Computed values

With DFT-PBE, we obtain for AlLu4NbO10 (Cc) (remark: doubtful) a direction-averaged hole mass mh (harmonic mean) of 6.565 mₑ.